[r2SCAN + spin-orbit coupling] MoO3 in Pc, no. 7, p-type transport: thermopower at 300 K for a doping level of 1e+18 cm⁻³ = 715 μV/K, thermopower at 300 K for a doping level of 1e+19 cm⁻³ = 518 μV/K, thermopower at 300 K for a doping level of 1e+20 cm⁻³ = 329 μV/K, thermopower at 300 K for a doping level of 1e+21 cm⁻³ = 173 μV/K
[HSE06 + spin-orbit coupling] CaHK3O8P2 in C2/m, no. 12, electrons as charge carriers: thermopower at 300 K for a doping level of 1e+18 cm⁻³ = -407 μV/K, thermopower at 300 K for a doping level of 1e+19 cm⁻³ = -216 μV/K, thermopower at 300 K for a doping level of 1e+20 cm⁻³ = -70 μV/K